First-principles data

decomposition of adsorbed Ru(C2H5)Cl(CO)3 to adsorbed RuCl(CO)3 and adsorbed C2H5 on the Ru(0001) surface by r2SCAN+rVV10//rev-vdW-DF2 (remark: the same calculation in rev-vdW-DF2 missed its lab check; a ligand is bound by another atom than usual; only an estimate, as no saddle converged) → activation barrier from the adsorbed reactant 1.26 eV
decomposition of surface-bound HCOOH to surface-bound COOH and H on Mo(110) with 5.3 coadsorbed Br atoms per nm², 1.12 nm² cell by RPBE//rev-vdW-DF2 (remark: the layer rearranges into a higher form than its reference, and a lower one may exist; the barrier may be too high, as the path starts above the reactants' lowest state; the reactant is unbound in this method, so this means little) → activation barrier from the adsorbed reactant 0.27 eV
formation of Al(CH3)2* and CH3* from Al(CH3)3* on the (111) facet of Rh already carrying 7.0 CH3* per nm², 1.01 nm² cell by optB88-vdW//rev-vdW-DF2 (remark: the same calculation in rev-vdW-DF2 missed its lab check on clean surfaces' barriers; the saddle has no imaginary mode on a rigid slab; the saddle is mainly another motion than the bond's breaking) → activation barrier from the adsorbed reactant 0.81 eV, energy of the transition state relative to the gas-phase reactant -0.01 eV
decomposition of surface-bound CH2CH to surface-bound CH2C and hydrogen adatom on Ir(111) by r2SCAN+rVV10//rev-vdW-DF2 (remark: the same calculation in rev-vdW-DF2 missed its lab check) → activation barrier from the adsorbed reactant 0.04 eV